{"compound": "amorphous indium gallium zinc oxide with an atomic ratio of In:Ga:Zn = 4:2:3", "system": "O atom (bonded to 3 In; 3.18 Å from the defect) at an O vacancy (charge 0; the missing O was bonded to 3 In and 1 Zn; nearest metals Zn at 1.8 Å, In at 2.1 Å, In at 2.6 Å, In at 2.7 Å and Ga at 3.1 Å)", "method": "HSE06 on r²SCAN geometries", "remark": "such values missed their lab check; a learned potential made the glass", "¹⁷O quadrupolar coupling constant C_Q [MHz]": 5.52}
{"compound": "amorphous In-Ga oxide (In:Ga = 2:1)", "system": "O atom (bonded to 2 In and 2 Ga; to 2 In and 1 Ga without the defect; 3.65 Å from the defect) at an O vacancy (charge +2; the missing O was bonded to 1 In and 2 Ga; nearest metals Ga at 2.3 Å, Ga at 2.4 Å, In at 2.4 Å, Ga at 3.1 Å and Ga at 3.1 Å)", "method": "LAK on r²SCAN geometries", "remark": "such values missed their lab check; a learned potential made the glass; the structure isn't a minimum in HSE06; includes a lasting rearrangement of the glass", "¹⁷O quadrupolar coupling constant C_Q [MHz]": 3.44}
{"compound": "InGaZnO4 (amorphous, low density, 5.53 g/cm³)", "system": "O atom (of a hydroxyl; neighbours Zn at 2.03 Å (which has 4 O), Zn at 2.05 Å (4 O), In at 2.47 Å (6 O); H at 0.968 Å; 0.97 Å from the defect) at interstitial H (charge +1; as a hydroxyl; nearest metals Zn at 2.5 Å, Zn at 2.5 Å, In at 2.8 Å, Zn at 3.4 Å and In at 3.5 Å)", "method": "LAK on r²SCAN geometries", "remark": "such values missed their lab check; a learned potential made the glass", "¹⁷O quadrupolar coupling constant C_Q [MHz]": -7.05, "η_Q": 0.29}
{"compound": "non-crystalline Ga2O3", "system": "O atom (bonded to 4 Ga; to 3 Ga without the defect; 3.27 Å from the defect) at an O vacancy (charge +2; the missing O was bonded to 3 Ga; nearest metals Ga at 2.0 Å, Ga at 2.1 Å, Ga at 2.7 Å, Ga at 3.0 Å and Ga at 3.0 Å)", "method": "HSE06 on r²SCAN geometries", "remark": "such values missed their lab check; a learned potential made the glass", "¹⁷O quadrupolar coupling constant C_Q [MHz]": 3.55}
{"compound": "amorphous indium gallium zinc oxide with an atomic ratio of In:Ga:Zn = 2:1:2", "system": "O atom (bonded to 2 Ga and 1 Zn; 3.80 Å from the defect) at interstitial H (charge -1; as a hydroxyl; nearest metals Zn at 2.3 Å, Ga at 2.5 Å, Ga at 2.5 Å, Zn at 2.6 Å and Zn at 2.8 Å)", "method": "LAK on r²SCAN geometries", "remark": "such values missed their lab check; a learned potential made the glass; metals trap two of the electrons, and in HSE06 such forms are almost never as stable as charge +1", "¹⁷O quadrupolar coupling constant C_Q [MHz]": 4.99}
{"compound": "amorphous In-Ga-Zn oxide (In:Ga:Zn = 1:3:2)", "system": "O atom (bonded to 1 In and 2 Ga; 1.66 Å from the defect) at interstitial H (charge +1; as a hydroxyl; nearest metals Ga at 2.4 Å, Ga at 2.5 Å, Ga at 2.5 Å, Ga at 2.7 Å and In at 3.2 Å)", "method": "HSE06 on r²SCAN geometries", "remark": "such values missed their lab check; a learned potential made the glass; the sign means little, as η is near 1", "¹⁷O quadrupolar coupling constant C_Q [MHz]": 3.95}
{"compound": "In-Ga-O in the amorphous phase (In:Ga at. ratio 1:2)", "system": "O atom (bonded to 2 In and 1 Ga at 1.93 to 2.15 Å), defect-free, quenched sample 1", "method": "LAK on r²SCAN geometries", "remark": "such values missed their lab check; a learned potential made the glass", "¹⁷O quadrupolar coupling constant C_Q [MHz]": -2.77}
{"compound": "In-Ga-O in the amorphous phase (In:Ga at. ratio 3:1)", "system": "O atom (neighbours Ga at 1.78 Å (which has 4 O), In at 2.15 Å (6 O), In at 2.15 Å (5 O); 3.81 Å from the defect) at interstitial H (charge -1; as H on metal; nearest metals In at 1.8 Å, In at 1.9 Å, Ga at 3.1 Å, In at 3.2 Å and In at 3.4 Å)", "method": "r²SCAN", "remark": "such values missed their lab check; a learned potential made the glass; usually not the lowest form at this charge; includes a lasting rearrangement of the glass", "¹⁷O quadrupolar coupling constant C_Q [MHz]": 4.35, "η_Q": 0.68}
{"compound": "amorphous In-Ga-Zn oxide (In:Ga:Zn = 2:1:1)", "system": "O atom (bonded to 1 In and 2 Zn; 2.18 Å from the defect) at an O vacancy (charge +2; the missing O was bonded to 1 In, 1 Ga and 2 Zn; nearest metals Zn at 1.9 Å, In at 2.4 Å, Zn at 2.8 Å, Ga at 2.8 Å and Ga at 3.6 Å)", "method": "HSE06 on r²SCAN geometries", "remark": "such values missed their lab check; a learned potential made the glass; includes a lasting rearrangement of the glass", "¹⁷O quadrupolar coupling constant C_Q [MHz]": 6.32}
{"compound": "amorphous indium gallium zinc oxide with an atomic ratio of In:Ga:Zn = 10:1:1", "system": "O atom (bonded to 3 In; 3.02 Å from the defect) at an O vacancy holding one H (charge +1; as H on metal; the missing O was bonded to 2 In and 1 Ga; nearest metals Ga at 2.0 Å, In at 2.4 Å, In at 2.7 Å, In at 3.1 Å and In at 3.3 Å)", "method": "HSE06 on r²SCAN geometries", "remark": "such values missed their lab check; a learned potential made the glass", "¹⁷O quadrupolar coupling constant C_Q [MHz]": 6.81}
{"compound": "Ga-Zn-O in the amorphous phase (Ga:Zn at. ratio 1:1)", "system": "O atom (bonded to 1 Ga and 3 Zn; 3.24 Å from the defect) at an O vacancy holding one H (charge +1; as H on metal; the missing O was bonded to 2 Ga and 2 Zn; nearest metals Zn at 1.8 Å, Zn at 2.0 Å, Ga at 2.5 Å, Zn at 3.0 Å and Ga at 3.0 Å)", "method": "HSE06 on r²SCAN geometries", "remark": "such values missed their lab check; a learned potential made the glass", "¹⁷O quadrupolar coupling constant C_Q [MHz]": 1.87}
{"compound": "Ga-Zn-O in the amorphous phase (Ga:Zn at. ratio 2:1)", "system": "O atom (bonded to 3 Ga at 1.78 to 1.93 Å), defect-free, quenched sample 1", "method": "r²SCAN with semicore states", "remark": "such values missed their lab check; a learned potential made the glass", "¹⁷O quadrupolar coupling constant C_Q [MHz]": 5.33}
{"compound": "Ga-Zn-O in the amorphous phase (Ga:Zn at. ratio 5:1)", "system": "O atom (bonded to 2 Ga and 1 Zn at 1.88 to 1.99 Å), defect-free, quenched sample 2", "method": "r²SCAN with semicore states", "remark": "such values missed their lab check; a learned potential made the glass", "¹⁷O quadrupolar coupling constant C_Q [MHz]": 2.96}
{"compound": "In-Zn-O in the amorphous phase (In:Zn at. ratio 2:1)", "system": "O atom (bonded to 3 In and 1 Zn; 2.77 Å from the defect) at interstitial H (charge +1; as a hydroxyl; nearest metals Zn at 2.7 Å, In at 2.7 Å, In at 2.9 Å, Zn at 3.0 Å and In at 3.2 Å)", "method": "r²SCAN", "remark": "such values missed their lab check; a learned potential made the glass", "¹⁷O quadrupolar coupling constant C_Q [MHz]": 3.78, "η_Q": 0.72}
{"compound": "amorphous In-Ga-Zn oxide (In:Ga:Zn = 1:3:6)", "system": "O atom (bonded to 2 In and 1 Zn; 3.18 Å from the defect) at an O vacancy holding two H (charge +2; as one H on metal and a hydroxyl; the missing O was bonded to 1 Ga and 3 Zn; nearest metals Ga at 1.8 Å, Zn at 2.1 Å, Zn at 2.3 Å, Zn at 2.8 Å and Zn at 3.3 Å)", "method": "LAK on r²SCAN geometries", "remark": "such values missed their lab check; a learned potential made the glass; the structure isn't a minimum in HSE06", "¹⁷O quadrupolar coupling constant C_Q [MHz]": 5.45}
{"compound": "In-Zn-O in the amorphous phase (In:Zn at. ratio 1:1)", "system": "O atom (bonded to 2 In and 2 Zn; 2.80 Å from the defect) at an O vacancy (charge 0; the missing O was bonded to 1 In and 3 Zn; nearest metals Zn at 1.4 Å, Zn at 1.8 Å, Zn at 1.9 Å, In at 2.3 Å and Zn at 3.0 Å)", "method": "r²SCAN", "remark": "such values missed their lab check; a learned potential made the glass", "¹⁷O quadrupolar coupling constant C_Q [MHz]": 2.65, "η_Q": 0.59}